HISS+SOC run on monoclinic Bi2Sr2O2Te3 [C2/m, monoclinic] (remark: doubtful) finished: effective mass of electrons = 0.25 m_0
DFT-LDA run on cubic BiCs2F6 [Fm-3m, cubic], (111) surface plane, 10.7 Å film finished: workfunction = 5.94 eV